Simulation summary

At the r2SCAN+rVV10 level, the reaction aniline → NHPh* + H* (by N-H scission, opening one of the surface's Si-O bonds) on α-cristobalite SiO2(101) with 4.9 OCH3 per nm² (1.63 nm² cell) (remark: this method missed its lab check on barriers) shows a reaction barrier from the adsorbed state of 2.17 eV and an ETS relative to the separated reactants of 1.54 eV.
According to rev-vdW-DF2//r2SCAN+rVV10, the reaction Ru(dmbd)(CO)3 → Ru(CO)3* + dmbd* (Ru(dmbd)(CO)3 = tricarbonyl(2,3-dimethylbutadiene)ruthenium) on clean TiN(100) (1.16 nm² cell) (remark: r2SCAN+rVV10 missed its lab check on barriers; from a constrained structure, not a true saddle) has a reaction barrier from the adsorbed state of 0.77 eV and an ETS relative to the separated reactants of -0.49 eV.
According to r2SCAN+rVV10, the reaction H(g) + CH3* → CH4(g) (abstraction by a radical) at a surface C atom on otherwise H-terminated 4H-SiC(000-1) (a neighbouring C bears H, 0.98 nm² cell) (remark: this method missed its lab check on barriers) has a reaction barrier with respect to the adsorbed initial state of 0.95 eV, a TS energy relative to isolated reactants of 0.92 eV, an activation barrier for the reverse reaction, starting from the adsorbed products of 2.13 eV and an overall Ea (max. rise from any state to a later state, incl. desorption) of 0.95 eV.
At the r2SCAN+rVV10 level, the etch step HBr(g) → Br (on 1 Al) + H (on 1 O) (HBr splitting its H-Br bond, starting over Al and O) on bare (1-102)-oriented α-Al2O3 surface (1.22 nm² cell) (remark: not checked against measurements; no saddle was found) shows an activation energy barrier with the start of the path taken as zero of 0.00 eV.
According to rev-vdW-DF2//r2SCAN+rVV10, the reaction P (adatom) + As (top layer) → P (top layer) + As (adatom) (an adatom's exchange into the top layer) on clean As-terminated Si(001)-(2×1) (2.36 nm² cell) (remark: not checked against measurements) has an activation energy Ea of 0.71 eV and an activation energy of the reverse reaction of 0.06 eV.
According to r2SCAN+rVV10, the ligand transfer F* + CCl4 → Cl* + CFCl3, which hands Cl to a top Ga atom (originally bonded to 3 F and 2 O) on fluorinated β-Ga2O3(010), with 11.6 F per nm² (1.37 nm² cell) (remark: this method missed its lab check on barriers; the saddle may be that of another motion; the surface is metastable, as it has a lower form) has an energy barrier from the adsorbed state of 0.44 eV, a transition state energy with respect to the separated reactants of -0.23 eV and a reverse activation barrier relative to the adsorbed products of 0.42 eV.
According to RPBE//r2SCAN+rVV10, the reaction O-H* + Ru(EtCp)2 → O-Ru(EtCp)* + EtCpH (first ligand exchange) on hydroxylated m-HfO2(-111) (2.3 terminal OH nm⁻², 2.3 bridging OH nm⁻²) (1.31 nm² cell) (remark: r2SCAN+rVV10 missed its lab check on barriers; the reference surface relaxed to a lower form) has an energy barrier measured from the adsorbed state of 1.87 eV, an ETS relative to separated reactants of 2.37 eV, an Ea,rev (from adsorbed products) of -0.27 eV and an effective energy barrier including the desorption step (largest climb from any state to any later state) of 2.64 eV.
According to RPBE//r2SCAN+rVV10, the etch step (*Si)2SiBr2 + HBr(g) → (*Si)SiBr3 + *SiH (HBr breaking the Si-Si back bond; once the site has reacted with 1 HBr) on H-terminated Si(100)-(2×1) (one H per dimer atom) (1.18 nm² cell) (remark: r2SCAN+rVV10 missed its lab check on barriers) has an activation energy Ea with respect to the adsorbed reactant state of 1.73 eV, a TS energy relative to isolated reactants of 1.75 eV and a reverse barrier height of 1.90 eV.
At the r2SCAN+rVV10 level, the reaction Si-H + NH3 → Si-NH2 + H2 of one molecule with one Si-H bond in a-SiC:H with 42 at.% H (modeled as Si40C44H60) (at one 1.5 Å bond picked for a low product, with the attacked Si bonded to 1 H and 3 C, and the leaving H to 1 Si) (remark: barely checked against measurements; the glass is a bond-switching model; other bonds change too; probably about 0.2 eV too low, to judge by coupled cluster on molecules; includes the molecule's move from another atom, where it may react more easily) shows a reaction barrier measured from the molecule's most stable state beside the bond of 1.13 eV.
According to HSE06-D3(BJ)//r2SCAN+rVV10, the reaction H2O(g) → OH* + H* (dissociative adsorption; OH goes to the Ga rest atom and H to the Ga adatom) at an adatom and the nearest rest atom (bare Ga and bare Ga) on Ga-adatom-stabilized clean GaN(0001)-(2×2) surface (1.05 nm² cell) (remark: r2SCAN+rVV10 missed its lab check on barriers) has an energy barrier measured from the adsorbed state of 0.73 eV, an ETS relative to separated reactants of -0.59 eV and an activation energy of the reverse reaction of 1.05 eV.
At the HSE06-D3(BJ)//r2SCAN+rVV10 level, the reaction NH2* + HCOOH → O2CH* + NH3 (surface group's replacement) on β-Si3N4(10-10) surface with 4.5 NH2/nm² and 4.5 NH/nm² (1.32 nm² cell) (remark: not checked against measurements; a barrierless path may exist) shows an energy barrier measured from the adsorbed state of 1.06 eV, an ETS relative to separated reactants of 0.13 eV and an Ea,rev (from adsorbed products) of 1.04 eV.
According to r2SCAN+rVV10, the reaction Si (second layer) + Ge (top layer) → Si (top layer) + Ge (second layer) (direct exchange between the top two layers; the two bonded atoms swap places directly, with no adatom or vacancy to help) on Ge(001)-(2×1)-H surface (2.56 nm² cell) (remark: not checked against measurements) has an activation energy Ea of 3.08 eV and an activation energy of the reverse reaction of 3.21 eV.
At the HSE06-D3(BJ)//r2SCAN+rVV10 level, the reaction N-H* + SiMe3(NMe2) → N-SiMe3* + HNMe2 (SiMe3(NMe2) = (dimethylamino)trimethylsilane) on AlN(0001) surface terminated by NH2 on three quarters of the top Al and by NH3 on the remaining quarter (1.00 nm² cell) (remark: r2SCAN+rVV10 missed its lab check on barriers; a lower path may exist; the polar slab has an unscreened field) shows a reaction barrier from the adsorbed state of 2.74 eV and an ETS relative to the separated reactants of 2.10 eV.
According to ωB97M-V//r2SCAN+rVV10, the reaction SiMe2(NMe2)2 → SiMe2(NMe2)* + NMe2* (SiMe2(NMe2)2 = bis(dimethylamino)dimethylsilane) on amorphous Ta2O5 with 4.7 OH per nm² (1.27 nm² cell) (remark: r2SCAN+rVV10 missed its lab check on barriers; one patch of a glass that a learned potential made; the slab has a lower form) has a reaction barrier from the adsorbed state of 0.79 eV and an ETS relative to the separated reactants of -0.53 eV.
At the r2SCAN+rVV10 level, the reaction In-O + H2O → In-OH + H-O of one molecule with one In-O bond in amorphous InGaZnO4 (at one 2.27 Å bond picked as typical, with the attacked In bonded to 6 O, and the leaving O to 2 Ga, 1 Zn and 1 In at angles of 95°, 96° and 96° to the bond) (remark: barely checked against measurements; a learned potential made the glass; other bonds change too; probably about 0.2 eV too low, to judge by coupled cluster on molecules; the search is unsure in glasses with a metal; includes the molecule's move from another atom, where it may react more easily; the attacked bond doesn't fully break; a higher saddle may lie on the way) shows a reaction barrier measured from the molecule's most stable state beside the bond of 0.99 eV.
At the r2SCAN+rVV10 level, the reaction Et* → CH2=CH2* + H* (ligand's decomposition on a metal; following C2H6 → Et* + H) on Cu(111) clean surface (0.88 nm² cell) shows an activation energy Ea of 0.73 eV and an activation energy of the reverse reaction of 0.39 eV.
According to RPBE//r2SCAN+rVV10, the etch step CH3Cl(g) → CH3 (on 1 O) + Cl (on 1 Ti) (CH3Cl breaking its C-Cl bond) on TiO2 (rutile, P4₂/mnm, clean (110) surface) (1.15 nm² cell) (remark: not checked against measurements; sensitive to the slab's thickness) has an energy barrier from the adsorbed state of 2.01 eV, a transition state energy with respect to the separated reactants of 2.06 eV, an activation energy of the reverse reaction of 2.43 eV and an overall activation barrier (maximum energy increase from any state to a subsequent one) of 2.06 eV.
At the rev-vdW-DF2 on r2SCAN+rVV10 geometries level, the reaction P=O + NH3 → P(NH2)-OH of one molecule with one P=O bond in BPSG dielectric containing three boron and two phosphorus atoms per 14 silicon atoms (represented by Si28B6P4O75) (mean over 3 typical bonds) (remark: barely checked against measurements; the glass is a bond-switching model; probably about 0.2 eV too low, to judge by coupled cluster on molecules; at some sites it includes the molecule's move from another atom, where it may react more easily) shows a reaction barrier measured from the molecule's most stable state beside the bond of 1.35 eV.
At the RPBE//r2SCAN+rVV10 level, the reaction Si2H6(g) → SiH3* + SiH3* (dissociative adsorption) at the two atoms of one dimer (bare Si and bare Si) on strained Si0.25Ge0.75(001)-(2×1):H, lattice-matched in plane to Si (−3.0%), with the reaction site excluded from the H coverage (2.36 nm² cell) (remark: r2SCAN+rVV10 missed its lab check on barriers; one random arrangement of the alloy) shows an energy barrier measured from the adsorbed state of 0.55 eV, an ETS relative to separated reactants of 0.84 eV, an activation energy of the reverse reaction of 2.59 eV and an effective energy barrier (largest climb from any state to any later state on the path) of 0.84 eV.
At the r2SCAN+rVV10 level, the reaction EtOH → OEt* + H* (by O-H scission; EtOH = ethanol) on amorphous MoO3 with 4.1 OH per nm² (a model of molybdenum's native oxide) (1.46 nm² cell) (remark: this method missed its lab check on barriers; a lower path may exist; one patch of a glass that a learned potential made) shows a reaction barrier from the adsorbed state of 1.19 eV and an ETS relative to the separated reactants of 0.03 eV.
At the RPBE//r2SCAN+rVV10 level, the reaction O-ZnEt* → O-ZnH* + CH2=CH2 (β-hydride elimination; following O-H* + ZnEt2 → O-ZnEt* + C2H6; the grafted Zn is bonded to one O and one OH of the surface) on hydroxylated wurtzite ZnO(0001), with 5.6 bridging OH per nm² (1.08 nm² cell) (remark: not checked against measurements; the polar slab has an unscreened field) shows an activation energy Ea of 1.77 eV and an Ea,rev (from adsorbed products) of 0.72 eV.
At the rev-vdW-DF2//r2SCAN+rVV10 level, the etch step *AlCl + *Cl → AlCl2(g) (the Al is an adatom, and takes Cl from the terrace) on Cl-covered Al(111) (0.9 Cl atoms per nm² on the terrace) (1.10 nm² cell) (remark: not checked against measurements; the saddle may be that of another motion) shows an energy barrier of 0.04 eV and a reverse activation barrier relative to the adsorbed products of 0.33 eV.
At the rev-vdW-DF2 on r2SCAN+rVV10 geometries level, the reaction Si-H + H2O → Si-OH + H2 of one molecule with one Si-H bond in hydrogenated amorphous silicon, with 10% H (modelled as H12Si108) (at one 1.5 Å bond picked for a low transition state, with the attacked Si bonded to H at 1.50, Si at 2.30, Si at 2.32 and Si at 2.32 Å, and the leaving H to 1 Si) (remark: barely checked against measurements; a learned potential made the glass; probably about 0.2 eV too low, to judge by coupled cluster on molecules) shows a reaction barrier measured from the molecule's most stable state beside the bond of 1.54 eV.
According to rev-vdW-DF2//r2SCAN+rVV10, the reaction O-H* + SiCl4 → O-SiCl3* + HCl on a-Si2N2O with NH2, OH and NH surface densities of 1.7, 3.4 and 3.4 nm⁻² (1.18 nm² cell) (remark: r2SCAN+rVV10 missed its lab check on barriers; its edge-sharing tetrahedra may be unusually reactive; one patch of a glass that a learned potential made; the slab has a lower form) has a reaction barrier from the adsorbed state of 0.52 eV and an ETS relative to the separated reactants of 0.14 eV.